First-principles data

At the ωB97X-D3(BJ) level, the gas-phase protolysis HfF4 + (CH3)2NNH2 → Hf(CH3N(CH3)NH)F3 + HF shows a d(Hf–N) of the new bond in the first product of 2.02 Å, a MBO(Hf–N) for the new bond in the first product of 1.26, a partial atomic charge (Hirshfeld) on Hf in product 1 of 0.87 e, a r(H–F) for the bond formed in the second product of 0.93 Å and a Mayer bond order of the second product's new hydrogen–fluorine bond of 0.97.